Q: What does HSE06 give for a defect pair of C at the N position and Ca at the Al position in wurtzite AlN (charge -1, spin 1/2, about C3v symmetry, nucleus: Ca with 3 N at 2.19 to 2.20 Å and 1 C at 2.25 Å, part of the defect, 2.25 Å from the atom with the most spin) (remark: the isotropic part lacks core polarization)?
A: The isotropic ⁴³Ca hyperfine coupling a is -62.0 MHz and the anisotropic ⁴³Ca hyperfine constant b (A∥ = a + 2b) is -8.17 MHz.